According to r²SCAN with HSE06 band edges, O-site S in corundum (aluminium oxide) (growth conditions chosen to minimise the dopant's formation energy, chemical potentials of 0 eV (S) and -3.44 eV (O) referenced to the elements) (remark: an unsure finite-size correction; not checked against measurements) has a formation energy with Fermi level at valence band top (charge +4) of -2.40 eV and a formation energy with Fermi level at valence band top (charge +3) of -0.97 eV. At the r²SCAN+rVV10 with HSE06 band edges level, W in an interstitial position in tellurium-I (best-case growth conditions for incorporation, μ_W = -0.34 eV with the elemental standard state as zero) (remark: an unsure finite-size correction; a lower state may be missing; not checked against measurements) shows a formation energy with Fermi level at valence band top (charge +3) of 2.44 eV, a formation energy with Fermi level at valence band top (charge +2) of 2.58 eV, a formation energy with Fermi level at valence band top (charge +1) of 2.84 eV, a formation energy with Fermi level at valence band top (charge 0) of 3.20 eV, a formation energy with Fermi level at valence band top (charge -1) of 3.80 eV and a formation energy with Fermi level in mid gap of 3.15 eV. According to HSE06, Co in an interstitial position in t-zirconium oxide (atoms exchanged with reservoirs of the pure elements) (remark: a lower state may be missing; an unsure finite-size correction; a hybrid suits this metal reservoir poorly; not checked against measurements) has a formation energy with Fermi level at valence band top (charge +7) of -12.16 eV. According to r²SCAN with HSE06 band edges, Si-site vanadium in α-quartz silicon(IV) oxide (growth conditions chosen to minimise the dopant's formation energy, chemical potentials of -4.04 eV (V) and -5.2 eV (Si) referenced to the elements) (remark: an unsure finite-size correction; not checked against measurements) has a formation energy with Fermi level at valence band top (charge -2) of 14.76 eV and a formation energy with Fermi level at valence band top (charge -3) of 22.65 eV. According to r²SCAN+rVV10 with HSE06 band edges, Si in an interstitial position in zinc-blende indium monophosphide (F-43m, cubic) (best-case growth conditions for incorporation, μ_Si = 0 eV with the elemental standard state as zero) (remark: a lower state may be missing; the guest may have taken a host atom's site; not checked against measurements) has a formation energy with Fermi level at valence band top (charge 0) of 3.92 eV. According to r²SCAN with HSE06 band edges, Ru on La's site in hexagonal La2O3 (P-3m1) (with chemical potentials relative to the elements of 0 eV for Ru and 0 eV for La) (remark: not checked against measurements) has a formation energy with Fermi level at valence band top (charge +4) of 2.12 eV, a formation energy with Fermi level at valence band top (charge +3) of 2.65 eV, a formation energy with Fermi level at valence band top (charge +2) of 3.52 eV, a formation energy with Fermi level at valence band top (charge +1) of 5.86 eV, a formation energy with Fermi level at valence band top (charge 0) of 7.93 eV and a formation energy with Fermi level at valence band top (charge -1) of 11.07 eV. According to r²SCAN with HSE06 band edges, As on Mg's site in rutile MgF2 (P42/mnm) (in the growth that favours it most, with chemical potentials relative to the elements of 0 eV for As and -5.46 eV for Mg) (remark: an unsure finite-size correction; not checked against measurements) has a formation energy with Fermi level at valence band top (charge -3) of 27.64 eV, a formation energy with Fermi level at valence band top (charge -4) of 37.27 eV and a formation energy with Fermi level at valence band top (charge -5) of 47.16 eV. At the r²SCAN with HSE06 band edges level, Ga-site Sb in IGZO (R3m, rhombohedral) (growth conditions chosen to minimise the dopant's formation energy, chemical potentials of -0.29 eV (Sb) and -2.16 eV (Ga) referenced to the elements) (remark: not checked against measurements) shows a formation energy with Fermi level at valence band top (charge +2) of -3.37 eV and a formation energy with Fermi level at valence band top (charge 0) of 1.78 eV. At the r²SCAN with HSE06 band edges level, Au in an interstitial position in rutile (titanium(IV) oxide) (best-case growth conditions for incorporation, μ_Au = 0 eV with the elemental standard state as zero) (remark: a lower state may be missing; not checked against measurements) shows a formation energy with Fermi level at valence band top (charge +4) of -2.13 eV, a formation energy with Fermi level at valence band top (charge +3) of -0.94 eV, a formation energy with Fermi level at valence band top (charge +2) of 1.09 eV, a formation energy with Fermi level at valence band top (charge +1) of 2.80 eV and a formation energy with Fermi level in mid gap of 4.13 eV. At the r²SCAN with HSE06 band edges level, C-site Ba in 4H-carborundum (Wyckoff site 2b, coordination number 4 with Si ligands, mean distance 1.88 Å, optimal growth conditions for this dopant, elemental-referenced chemical potentials -0.74 eV (Ba) and -0.28 eV (C)) (remark: not converged with the cell's size; an unsure finite-size correction; not checked against measurements) shows a formation energy with Fermi level at valence band top (charge +6) of 7.65 eV, a formation energy with Fermi level at valence band top (charge +4) of 7.90 eV and a formation energy with Fermi level at valence band top (charge +3) of 8.52 eV. At the r²SCAN+rVV10 with HSE06 band edges level, Cd-site La in cadmoselite (cadmium(II) selenide) (growth conditions chosen to minimise the dopant's formation energy, chemical potentials of -3.69 eV (La) and 0 eV (Cd) referenced to the elements) (remark: not checked against measurements) shows a formation energy with Fermi level at valence band top (charge +1) of -0.16 eV and a formation energy with Fermi level in mid gap of 0.63 eV. At the r²SCAN with HSE06 band edges level, Ge-site Pt in ordered Ge0.25Si0.75 (P-4m2, tetragonal) (ordered alloy, at the chemical-potential limit that minimizes the defect formation energy, μ_Pt = -1.38 eV and μ_Ge = 0 eV referenced to the elements) (remark: the defect may not keep this charge in a larger cell; not checked against measurements) shows a formation energy with Fermi level at valence band top (charge -2) of 3.71 eV. At the r²SCAN+rVV10 with HSE06 band edges level, Sb-site As in antimonselite (antimony(III) selenide) (at the 4c position, 5 × Se at ⟨d⟩ = 2.84 Å, under the growth limit most favourable to the dopant (Δμ_As = 0 eV, Δμ_Sb = -0.38 eV, zero = pure element)) (remark: not checked against measurements) shows a formation energy with Fermi level at valence band top (charge +2) of -0.05 eV, a formation energy with Fermi level at valence band top (charge 0) of 0.11 eV, a formation energy with Fermi level at valence band top (charge -2) of 2.84 eV and a formation energy with Fermi level in mid gap of 0.11 eV. According to r²SCAN+rVV10 with HSE06 band edges, Mo-site Nb in 2H-molybdenum(IV) telluride (P63/mmc, hexagonal) (growth conditions chosen to minimise the dopant's formation energy, chemical potentials of -0.93 eV (Nb) and -0.2 eV (Mo) referenced to the elements) (remark: not checked against measurements) has a formation energy with Fermi level at valence band top (charge -1) of 0.46 eV and a formation energy with Fermi level in mid gap of -0.14 eV. At the r²SCAN with HSE06 band edges level, Ce-site Sb in ceria (cerium(IV) oxide) (Fm-3m, cubic) (growth conditions chosen to minimise the dopant's formation energy, chemical potentials of -0.57 eV (Sb) and -7.25 eV (Ce) referenced to the elements) (remark: not checked against measurements) shows a formation energy with Fermi level at valence band top (charge +1) of -1.17 eV and a formation energy with Fermi level in mid gap of 0.65 eV. At the r²SCAN+rVV10 with HSE06 band edges level, C on W's site in 2H-WS2 (P63/mmc) (in the growth that favours it most, with chemical potentials relative to the elements of 0 eV for C and -2.74 eV for W) (remark: not checked against measurements) shows a formation energy with Fermi level at valence band top (charge +1) of 5.33 eV, a formation energy with Fermi level at valence band top (charge 0) of 5.18 eV, a formation energy with Fermi level at valence band top (charge -1) of 5.86 eV, a formation energy with Fermi level at valence band top (charge -2) of 7.19 eV and a formation energy with Fermi level in mid gap of 5.07 eV. At the HSE06 level, O-site N in ordered Hf0.5Zr0.5O2 (P21, monoclinic) (ordered alloy, Wyckoff position 2a, neighbors: 2 Zr + 1 Hf + 1 O, mean distance 2.21 Å, elemental reservoirs) (remark: not checked against measurements) shows a formation energy with Fermi level at valence band top (charge 0) of 5.38 eV and a formation energy with Fermi level at valence band top (charge -1) of 7.58 eV. At the r²SCAN with HSE06 band edges level, Ti-site Y in tetragonal barium titanium oxide (P4mm, tetragonal) (growth conditions chosen to minimise the dopant's formation energy, chemical potentials of -8.18 eV (Y) and -8.88 eV (Ti) referenced to the elements) (remark: the perfect host is probably unstable at 0 K; not checked against measurements) shows a formation energy with Fermi level at valence band top (charge -1) of 1.90 eV and a formation energy with Fermi level in mid gap of 0.25 eV. At the r²SCAN with HSE06 band edges level, Sc-site Ni in ordered Sc0.125Al0.875N (Cm, monoclinic) (ordered alloy, at the chemical-potential limit that minimizes the defect formation energy, μ_Ni = 0 eV and μ_Sc = -3.33 eV referenced to the elements) (remark: the host itself is unstable; the chemical potentials are unsure; an unsure finite-size correction; not checked against measurements) shows a formation energy with Fermi level at valence band top (charge -3) of 14.95 eV. According to r²SCAN with HSE06 band edges, H in an interstitial position in B-tantalum(V) oxide (C2/c, monoclinic) (best-case growth conditions for incorporation, μ_H = -0.71 eV with the elemental standard state as zero) (remark: a lower state may be missing; not checked against measurements) has a formation energy with Fermi level at valence band top (charge +1) of -2.53 eV, a formation energy with Fermi level at valence band top (charge -1) of 6.12 eV and a formation energy with Fermi level in mid gap of -0.16 eV. According to r²SCAN with HSE06 band edges, Li-site Zr in ferroelectric lithium metaniobate (growth conditions chosen to minimise the dopant's formation energy, chemical potentials of -4.13 eV (Zr) and -2.02 eV (Li) referenced to the elements) (remark: not checked against measurements) has a formation energy with Fermi level at valence band top (charge +3) of -10.92 eV and a formation energy with Fermi level in mid gap of -3.37 eV. According to r²SCAN with HSE06 band edges, Ru in an interstitial position in Al3N4Y (Cm, monoclinic) (ordered alloy, under the most favorable growth conditions for the defect, Δμ_Ru = 0 eV relative to the elemental phase) (remark: a lower state may be missing; an unsure finite-size correction; the guest may have taken a host atom's site; not checked against measurements) has a formation energy with Fermi level at valence band top (charge +4) of -2.61 eV. At the r²SCAN+rVV10 with HSE06 band edges level, Ta in an interstitial position in 2H-molybdenum(IV) selenide (best-case growth conditions for incorporation, μ_Ta = -0.58 eV with the elemental standard state as zero) (remark: a lower state may be missing; not checked against measurements) shows a formation energy with Fermi level at valence band top (charge +3) of 2.98 eV, a formation energy with Fermi level at valence band top (charge +2) of 3.26 eV, a formation energy with Fermi level at valence band top (charge +1) of 4.42 eV, a formation energy with Fermi level at valence band top (charge 0) of 5.50 eV, a formation energy with Fermi level at valence band top (charge -1) of 6.28 eV and a formation energy with Fermi level at valence band top (charge -2) of 8.20 eV. According to r²SCAN with HSE06 band edges, Mo on B's site in BN (F-43m) (in the growth that favours it most, with chemical potentials relative to the elements of 0 eV for Mo and -1.54 eV for B) (remark: not converged with the cell's size; not checked against measurements) has a formation energy with Fermi level at valence band top (charge +1) of 5.97 eV, a formation energy with Fermi level at valence band top (charge 0) of 9.99 eV, a formation energy with Fermi level at valence band top (charge -1) of 15.46 eV, a formation energy with Fermi level at valence band top (charge -2) of 22.25 eV and a formation energy with Fermi level in mid gap of 8.87 eV. According to HSE06, Si-site Gd in zinc-blende Ge0.5Si0.5 (F-43m, cubic) (atoms exchanged with reservoirs of the pure elements) (remark: not converged with the cell's size; the guest's 4f shell is frozen; not checked against measurements) has a formation energy with Fermi level at valence band top (charge +1) of 1.67 eV and a formation energy with Fermi level at valence band top (charge 0) of 2.02 eV. At the r²SCAN+rVV10 with HSE06 band edges level, Te-site H in cubic zinc telluride (growth conditions chosen to minimise the dopant's formation energy, chemical potentials of -0.71 eV (H) and -1.07 eV (Te) referenced to the elements) (remark: not checked against measurements) shows a formation energy with Fermi level at valence band top (charge +1) of 1.71 eV, a formation energy with Fermi level at valence band top (charge 0) of 3.52 eV, a formation energy with Fermi level at valence band top (charge -1) of 4.31 eV, a formation energy with Fermi level at valence band top (charge -2) of 6.06 eV and a formation energy with Fermi level in mid gap of 2.87 eV. At the r²SCAN+rVV10 with HSE06 band edges level, Bi-site Zr in BiSbTe3 (P2/m, monoclinic) (ordered alloy, at the chemical-potential limit that minimizes the defect formation energy, μ_Zr = -2.74 eV and μ_Bi = -0.34 eV referenced to the elements) (remark: an unsure finite-size correction; not checked against measurements) shows a formation energy with Fermi level at valence band top (charge +1) of 0.14 eV and a formation energy with Fermi level in mid gap of 0.45 eV. At the r²SCAN with HSE06 band edges level, Zn-site Sn in wurtzite zinc monoxide (growth conditions chosen to minimise the dopant's formation energy, chemical potentials of 0 eV (Sn) and -0.48 eV (Zn) referenced to the elements) (remark: not checked against measurements) shows a formation energy with Fermi level at valence band top (charge +2) of -3.27 eV, a formation energy with Fermi level at valence band top (charge 0) of 1.65 eV and a formation energy with Fermi level in mid gap of -0.73 eV. At the r²SCAN with HSE06 band edges level, interstitial P in diamond cubic Si (Fd-3m) (in the growth that favours it most, with chemical potentials relative to the elements of -0.36 eV for P) (remark: a lower state may be missing; not checked against measurements) shows a formation energy with Fermi level at valence band top (charge +1) of 3.10 eV, a formation energy with Fermi level at valence band top (charge 0) of 3.80 eV, a formation energy with Fermi level at valence band top (charge -1) of 4.57 eV and a formation energy with Fermi level in mid gap of 3.67 eV. According to r²SCAN with HSE06 band edges, interstitial N in Cu2O (Pn-3m) (in the growth that favours it most, with chemical potentials relative to the elements of -1.03 eV for N) (remark: a lower state may be missing; not checked against measurements) has a formation energy with Fermi level at valence band top (charge +1) of 3.27 eV, a formation energy with Fermi level at valence band top (charge 0) of 4.21 eV, a formation energy with Fermi level at valence band top (charge -1) of 5.58 eV and a formation energy with Fermi level in mid gap of 4.21 eV. At the r²SCAN with HSE06 band edges + a hydrogenic model with r²SCAN's band mass level, B-site Ge in zinc-blende boron monophosphide (growth conditions chosen to minimise the dopant's formation energy, chemical potentials of -0.05 eV (Ge) and -0.96 eV (B) referenced to the elements) (remark: not checked against measurements) shows a formation energy with Fermi level at valence band top (charge 0) of 2.73 eV. According to r²SCAN with HSE06 band edges, In-site Be in ordered In0.125Al0.875N (Cm, monoclinic) (ordered alloy, μ(Be) = -1.89 eV, μ(In) = 0 eV, with μ = 0 for each pure element) (remark: not checked against measurements) has a formation energy with Fermi level at valence band top (charge +3) of 1.73 eV, a formation energy with Fermi level at valence band top (charge +2) of 1.70 eV, a formation energy with Fermi level at valence band top (charge +1) of 2.09 eV, a formation energy with Fermi level at valence band top (charge -1) of 2.59 eV and a formation energy with Fermi level in mid gap of 0.33 eV.